Computed values

crystal & symmetry & system & theory & remark & result & measured \\
\hline
Ga4InP5 & Cm, no. 8 & (010) surface plane, 7.8 Å thick film & HSE06@PBE & - & E_vac − E_VBM 5.75 eV & - \\
hexagonal antiperovskite Ba3NSb & - & (11-20) surface plane, 15.2 Å thick film & PBE & - & conduction band minimum below the vacuum level 1.93 eV & - \\
Mg3F2Br4 & I4/mmm & I substituting for Br, 1 in 16 & PBEsol & - & a 7.759 Å; unit-cell parameter c 7.563 Å; ⟨d⟩ from the doped site to its 3 NNs 2.852 Å; relative variation of the volume per atom 1.170 % & - \\
GaAlAs2 & Cm, no. 8 & neutral vacant arsenic site (site 1 of 4), vs. pure elements, 36 atoms/cell & PET-OMat-S+D3(BJ) (machine-learned potential) & - & E_form 3.37 eV & - \\
fcc Al & - & (110) surface plane, 7.1 Å thick film & LDA & doubtful: it includes the strain energy of another functional's geometry & γ_surf 1.13 J/m2 & Al (Fm-3m): mean surface energy = 1.1 J/m² (300 K, approximate) \\
B20 NiSi & - & (001) surface plane, 8.9 Å thick film & PBE & - & E_vac − EF 4.72 eV & NiSi (Pnma): work function = 4.82 eV \\
IrWO4 & Cmmm, no. 65 & (010) surface plane, 6.7 Å thick film & PBEsol & - & mean NN distance 1.964 Å; slab thickness between the outermost nuclei 6.022 Å; closest atom–atom distance 1.944 Å & - \\
MoTaS2Se2 & P-6m2, no. 187 & - & vdW-DF-cx & doubtful & electronic DOS in a window of about ±0.4 eV centered on the Fermi energy 0.375 states/eV per atom & - \\
SnGe2Se3 & Cm & - & PBEsol & - & a 6.987 Å; unit cell dimension b 12.09 Å; unit-cell parameter c 4.033 Å; volumetric mass density 5.907 g/cm³; mean NN distance 2.678 Å; avg. distance from Se to its 6 NNs 2.871 Å & - \\
Si2GeC & P-4m2 & neutral Si-on-Ge antisite, 32-atom cell, from the pure elements & SevenNet-0 (machine-learned potential) & doubtful: it relaxed to a cell whose proportions differ from the given one's by over 8% & E_form 0.17 eV & - \\
Bi6Sb2AsPO8Cl2 & P1 & - & MACE-MPA-0 (machine-learned potential) & - & ΔEf -1.05 eV atom⁻¹ & - \\
HgPdCs2I5Cl & Fmm2, no. 42 & - & PBE & - & volume 42.9 Å³/atom & - \\